Computed values

When thermal ALD of Mo on Mo(321) from MoH2Cp2, then CH3OH (doses: 10 Pa for 2 s then 100 Pa for 10 s, with 5 s purges) is calculated with a mean-field microkinetic model on rev-vdW-DF2 (worse than guessing on published processes) (remark: this model missed its lab check; every site acts as a step edge in the model; the precursor already loosens a ligand as it lands; the model has no sink for the precursor's carbon, so any that stays limits growth; no growth of Mo, with solid C favoured; that may be false, as this functional puts deposition too far uphill), the net GPC (Mo, 100 °C) is 0.00 atoms/nm², the net GPC (Mo, 200 °C) is 0.00 atoms/nm², the net GPC (Mo, 300 °C) is 0.00 atoms/nm² and the net GPC (Mo, 400 °C) is 0.00 atoms/nm².